crystal  symmetry  system  functional  remark  result
ScAl  Pm-3m  Cu on Al's site, rich limits set by the pure elements or spontaneous vacancies, ignoring other compounds  RPBE on r²SCAN geometries  not checked against measurements  solution energy of Cu under Sc-rich conditions, relative to bulk Cu -0.61 eV; solution energy of Cu under Al-rich conditions, relative to bulk Cu 0.26 eV
amorphous Ga-Zn-O with Ga:Zn = 1:1  -  O atom (bonded to 2 Ga and 1 Zn; 3.64 Å from the defect) at an O vacancy holding two H (charge +2; as one H on metal and a hydroxyl; the missing O was bonded to 2 Ga and 1 Zn; nearest metals Ga at 1.5 Å, Zn at 2.4 Å, Ga at 2.5 Å, Zn at 3.1 Å and Zn at 3.3 Å)  HSE06 on r²SCAN geometries  such values missed their lab check; a learned potential made the glass  ¹⁷O quadrupolar coupling constant C_Q 4.99 MHz